DFT results

AuAlS2 (P63/mmc) by B3LYP => calculated smallest direct band-gap energy E_g,dir 3.28 eV, calculated E_g (with SOC) 3.01 eV, theoretical density 5.87 g/cm^3, E_hull (compound itself excluded from the hull) 39 meV/atom
Ca₃MgSnTe₅ (P3m1, #156), interstitial hydrogen atom (Hᵢ) by r2SCAN+rVV10, against HSE06's band edges => deepest defect energy level (above the VBM or below the CBM, whichever is closer) 0.17 eV, defect acceptor level above the valence band edge 0.17 eV, formation energy of interstitial H⁺ with the Fermi level at the valence band maximum 1.02 eV
MgScO(BO3) (Pnma) by r2SCAN+U, scaled to measurement => Mn²⁺ luminescence energy from r2SCAN+U 1.87 eV
NaCaOF (P4/mmm) by r²SCAN => cell volume per atom 13.1 Å3/atom
LiZr2N3 (P-3m1) by r²SCAN => theoretical density 5.39 g/cm^3, atomization energy per atom 6.21 eV atom⁻¹
Mo₃B₄ (Immm, #71) by r²SCAN => shear modulus 192 GPa, Young's modulus E 480 GPa
AgPbCu₁₅Zn₇Sn₈S₃₂ (P1, #1) by r2SCANh => theoretical density 4.71 g/cm^3, E_hull (compound itself excluded from the hull) 26 meV/atom
Zr₃Ta₂Si₃C (P6₃/mcm, #193) by r²SCAN => theoretical density 8.47 g/cm^3, E_hull (compound itself excluded from the hull) -3 meV/atom, atomization energy per atom 6.97 eV atom⁻¹, total DOS at the Fermi energy 0.18 per eV per atom
Hf2Pb (P63/mmc) by r²SCAN => theoretical density 14.08 g/cm^3, E_hull (compound itself excluded from the hull) 76 meV/atom, atomization energy per atom 5.23 eV atom⁻¹, total DOS at the Fermi energy 0.39 per eV per atom
BaSrHfNbO6 (F-43m) by r²SCAN => compression modulus 179 GPa
MgZn3Al4B4O16 (Pm) by r²SCAN => theoretical density 4.26 g/cm^3, E_hull (compound itself excluded from the hull) 34 meV/atom, atomization energy per atom 5.91 eV atom⁻¹
LiMoO₃ (R3c, #161) by r²SCAN => calculated VBM–CBM gap 0.00 eV
Ga₂C₄H₁₂Te₂IBr (P1, #1), zinc dopant on a gallium site (Zn_{Ga}) by the study of a defect (r2SCAN+rVV10, against HSE06's band edges) => ΔE_f of the defect at midgap under optimal growth conditions for its formation 0.37 eV
NbFeBeAl (F4̄3m, #216), (110) surface plane, treated as non-magnetic by r²SCAN => E_surf 2.61 J m⁻²
CaFe₄Si₂ (P4₂/mnm, #136) by r²SCAN => theoretical density 5.22 g/cm^3, E_hull (compound itself excluded from the hull) 113 meV/atom, atomization energy per atom 4.49 eV atom⁻¹, total DOS at the Fermi energy 0.52 per eV per atom
VO2(OH) (P-1) by r2SCAN+U+rVV10 => cell volume per atom 11.8 Å3/atom